crystal	space group	system	theory	remark	ionization energy [eV]
AlLuO₃ perovskite(100) surface	-	outermost layer 2 O, subsurface Lu, from the bulk band edges	HSE06	-	7.80
orthorhombic CoSm₂BaO₅(013) surface	#71	outermost layer CoO, subsurface O, from the bulk band edges	r2SCAN+U	4f levels left out	4.34
AgHg2GaS4	I-42m	(110) surface, ending in AgGaS2 over S, from the bulk band edges	HSE06	-	6.25
monoclinic ZrCuAgTe₃(20-1) surface	#12	outermost layer Te, subsurface Te and Zr, from the bulk band edges	r2SCAN+rVV10	-	4.82